Computed values

We ran DFT-r2SCAN on a Zn atom (with a share of the trapped electrons; neighbours O at 1.92, 2.06 and 2.10 Å; nearest metal Zn at 2.40 Å; 2.42 Å from the defect) at an O vacancy holding one H (charge -1; as H on metal; the missing O was bonded to 2 Ga and 2 Zn; nearest metals Ga at 1.7 Å, Zn at 2.1 Å, Ga at 2.3 Å, Zn at 2.4 Å and Zn at 2.8 Å) in amorphous GaZnO_x (Ga/Zn = 1/1) (remark: not checked against measurements; a learned potential made the glass; it may ionize in a larger cell; metals trap two of the electrons; without the cell's charged background, about 0.2 eV higher per unit of positive charge; with the core hole its sign may differ) and found that its initial-state Zn 1s binding-energy shift (relative to its element's mean in the defect-free film) is 0.22 eV and its initial-state Zn 1s binding-energy shift (relative to the same atom without the defect) is -0.19 eV.

When an ordered monolayer of the phosphonic acid C2H7O3P (R-PO(OH)2 → RPO3H* + ½ H2, R = ethyl) on bare Ag(111) substrate (surface density 3.47 molecules per nm², 1 in each cell) is calculated with rev-vdW-DF2 (remark: not checked against measurements), the reaction energy per molecule (from the uncoated surface and the gas, negative if favourable) is -1.18 eV, the reaction energy per area (from the uncoated surface and the gas, negative if favourable) is -4.1 eV/nm² and the work function of the uncoated surface is 4.80 eV.